Task: estimate the DFT-HSE06 result for an N dangling bond (backed by two Si) near the interface of Si2N2O on Si(001) (4.7 Å into the amorphous Si2N2O from interface 2, total charge 0, reaction: N• + H2 → N-H + H) (remark: one path at one site in one model; not checked against measurements).
Answer: asymptotic reaction energy (separated reactants to separated products) -0.60 eV

Q: What does DFT-r2SCAN give for a Si₂Ge-back-bonded Ge dangling bond near the interface of SiO₂ with strain-free Si₀.₅Ge₀.₅(001) (0.5 Å into the Si0.5Ge0.5 from interface 2, total charge 0, reaction: Ge• + H2 → Ge-H + H) (remark: one path at one site in one model; the same calculation in HSE06 missed its lab check)?
A: The asymptotic reaction energy (separated reactants to separated products) is 1.48 eV.